Compound	Space group	Case	Theory	Remark	Result
rutile SnO2	#136	tin monovacancy, charge -2, spin 1, about Ci symmetry, nucleus: O with 3 Sn at 2.07 to 2.08 Å, 2.63 Å from the atom with the most spin, mean of 2 alike	PBEsol on HSE06 geometries	this charge is never the stable one	isotropic hyperfine parameter a for ¹⁷O -3.91 MHz; anisotropic ¹⁷O hyperfine coupling constant b (A∥ = a + 2b) -8.14 MHz; nuclear quadrupole coupling constant of ¹⁷O 5.03 MHz; site spin magnetisation (Voronoi-cell integration) 0.100 electrons
one sulfur atom replacing a host atom in the outermost atomic plane of the stepped (211) face of iridium	-	S shifts off the site during geometry optimization	r2SCAN+rVV10 on rescaled rev-vdW-DF2 geometries	the same calculation in rev-vdW-DF2 missed its lab check on pure metals	S-for-Ir substitutional energy with μ(S) = E(H2S, gas) − E(H2, gas) and μ(Ir) = E(solid Ir) per atom -1.82 eV; segregation energy ΔE_seg referenced to a like site 4.6 Å beneath the surface (negative values favour this site) -4.53 eV
regular Hf-O bond near the interface of HfO2 on Si(001)	-	1.7 Å into the amorphous HfO2 from interface 1, the upper (001) face of Si against HfO2, total charge 0, reaction: among the atoms of Hf-O + H2, a step that breaks Si-O and H-H and forms Si-H, O-Hf and O-H	r2SCAN+rVV10	one path at one site in one model; a more direct path may be much lower; an end point may not be fully relaxed; more than one step, with one saddle converged; the path dips below its start; not checked against measurements	ΔE‡ (forward) 2.31 eV
4H-SiC	#186	chlorine-for-carbon substitution next to an interstitial oxygen atom, 4H polytype, charge 0, spin 1/2, on the quasi-cubic site of C, about Cs symmetry, nucleus: Si with 4 C at 1.87 to 1.89 Å, 4.83 Å from the atom with the most spin, mean of 2 alike	PBEsol on HSE06 geometries	the isotropic part lacks core polarization	Fermi-contact hyperfine coupling a for silicon-29 -26.9 MHz; A_dip(²⁹Si) (A∥ = A_iso + 2A_dip) -1.26 MHz
loss of Cl from Al(CH3CH(CH2)CH3)2Cl* to form Al(CH3CH(CH2)CH3)2* + Cl* on the NiAl(110) facet with a mixed aluminum–nickel top layer	-	-	harmonic transition-state theory on RPBE//rev-vdW-DF2	the saddle has no imaginary mode on a rigid slab	lg(k_fwd/s⁻¹) at 200 °C 8.7; lg(k_fwd/s⁻¹) at 300 °C 9.4; lg(k_fwd/s⁻¹) at 400 °C 9.9; log10 kb (s⁻¹ per site, unit coverages) at 300 °C 10.2; log10 of the reactive uptake coefficient per gas-surface collision at T = 300 °C -10.1
amorphous InGaZnO4 of low density (4.75 g/cm³)	-	O atom (bonded to 1 Ga and 2 Zn at 1.83 to 1.97 Å), defect-free, quenched sample 3	LAK on r2SCAN geometries	such values missed their lab check; a learned potential made the glass	C_Q(¹⁷O) 4.93 MHz
HfClBr → HfBr + Cl (gas phase)	-	-	B2GP-PLYP-D3(BJ)//ωB97X-D3(BJ)	not checked against measurements; spin-contaminated	bond dissociation energy at 0 K 5.28 eV
intralayer O interstitial in free-standing monolayer BiOCl	-	-	DFT-HSE06	the same atoms are lower as another defect; such sites, shapes and spins missed their lab check	net spin magnetic moment (q = +2) 0.0 Bohr magnetons; net spin magnetic moment (q = +1) 1 Bohr magnetons; net spin magnetic moment (q = 0) 0.0 Bohr magnetons; net spin magnetic moment (q = -1) 1 Bohr magnetons
gaseous Ga(C11H24NOS)3 (C11H24NOS has SMILES CCN(CC)CC([O-])CSC(C)(C)C)	-	from the crystal with space group P-1, 2 formula units per primitive cell	rev-vdW-DF2	-	μ 0.46 D; average Ga–O bond length 1.868 angstrom; average Ga–N bond length 2.215 angstrom
layered hexagonal AlN co-doped with 4.17 cat% Mg and 2.08 cat% Ta, held flat	-	fully relaxed, single Al45Mg2TaN48 SQS	r2SCAN+rVV10	-	average Bader charge of Al 2.53 e; average Bader charge of Mg 1.71 e; average Bader charge of Ta 2.58 e; average Bader charge of N -2.49 e
bare Si(100), with buckled dimers (p(2×2))	-	surface Si atom (bonded to 3 Si, and to Si of the adsorbate; 0.3 Å below the adsorbate-free surface's top heavy atom) beside reacted SiH3(NEt2) (split into SiH3 (on Si) and C4H10N (on Si)), coverage 0.85 per nm²	PBEsol ΔSCF on r2SCAN+rVV10 geometries	its lab check passed, but had no case like this; other products may be lower	Si 2p3/2 core-electron binding energy (CEBE) from the adsorbate-free substrate's vacuum level on a scale anchored to one measured line 104.19 eV; silicon 2p3/2 core-electron binding energy shift (ΔCEBE) from the same level in the substrate -0.15 eV
α-Al2O3	-	bismuth-for-aluminum substitution, most stable configuration of each charge state	DFT-HSE06	not checked against measurements	V_rel (q = 0) 16.8 Å^3; formation energy sensitivity to equibiaxial tensile strain in the (001) plane for the defect with charge 0, ∂E_form/∂ε -548 meV/%; slope of defect formation energy vs. axial tensile strain, uniaxial stress in the [100] direction, q = 0 -192 meV/%